First-principles data

ordered Cd0.8Hg0.2O (space group #12) by r2SCAN -> density of states within about 0.2 eV of the Fermi level 0.258 states/eV per atom
ordered MgS0.5Te0.5 (space group #122) by PET-OMat-S (machine-learned potential) -> elastic constant C44 22.95 GPa, Poisson's ratio (Hill average) 0.341, longitudinal speed of sound in a polycrystal 4.640 km/s, transverse speed of sound in a polycrystal 2.280 km/s, elastic Debye temperature 250.5 K
Ti3NbMn4 (space group Pmmm) by r2SCAN -> density of states within about 0.4 eV of the Fermi level 1.043 states/eV per atom
YHfCoAs2 (space group #186) by r2SCAN -> volume 18.7 Å³ per atom
TiPt3, (100)-oriented film, approx. thickness 8 Å, Ir instead of the outermost Pt by r2SCAN -> work function 4.77 eV
NaBa2RuO6 (110) (space group #225), 5.8 Å thick film by r2SCAN+rVV10 -> ionization energy 4.61 eV
Y6CoBiSb (space group #174) by r2SCAN -> formation energy -0.60 eV per atom
B7N4P3 (space group Cm), sheet, 1 layer by rVV10 -> formation energy -0.35 eV per atom
Ca2SnGeTe4 (space group #10), neutral vacant Ca site (site 2 of 2), 32 atoms per supercell by r2SCAN -> mean outward shift of the defect site's first shell of neighbours 0.058 Å, largest shift of a host atom 0.105 Å
Rh5InAl4 (space group P4/mmm) by PBEsol -> volume 13.8 Å³ per atom
silicon diphosphate (SiP2O7) (space group #14), neutral native O interstitial, 40-atom cell, chemical potentials of the pure elements by r2SCAN+D3(BJ)-ATM -> formation energy 3.13 eV
Sn2GeTe4 (space group #2), Sb substituting for Sn, substitution level 1/10 by r2SCAN -> substitution energy 0.31 eV
Ta4NbW11 (space group P-4m2), Hf substituting for W (site 2 of 7), 4.55% Hf by optPBE-vdW -> density of states within about 0.4 eV of the Fermi level 0.544 states/eV per atom
Zr5MnSb2 (space group #140) by LDA -> magnetic moment 0.13 μB per atom
Ta2MoCo9 (space group P-3m1) by HSE06 -> density of states within about 0.4 eV of the Fermi level 0.491 states/eV per atom
Ag4GaSn (space group #12), neutral vacant Ag site (next to 7 Ag, 1 Ga and 4 Sn), 24-atom cell, chemical potentials of the pure elements by LDA (remark: doubtful: it includes the strain energy of another functional's geometry) -> formation energy 0.60 eV